Simulation summary

chalcopyrite CuAlSe2 by an optimally tuned hybrid (PBE-based, with a spin-orbit correction) => calculated difference between the minimum direct gap and the fundamental gap with the optimally tuned hybrid functional 0.00 eV
Na2CuN [Pnma] by HSE => calculated Eg (direct) 1.77 eV, density 3.38 g cm⁻³, decomposition energy ΔEd (compound minus competing phases) 59 meV atom⁻¹